First-principles data

* (2×1)-reconstructed Si(100) surface with each dimer capped by one NH2 and one H and all NH2 on the same side of the row, band of the antisymmetric N-H stretch of NH2 bonded to Si (the lower in wavenumber of 2 such; one mode per cell) at the reacting site after the step N-H* + MoO2Cl2 → N-MoO2Cl* + HCl, 1.2 nm² cell: rev-vdW-DF2 (remark: the product may have lower forms) harmonic wavenumber 3432 cm-1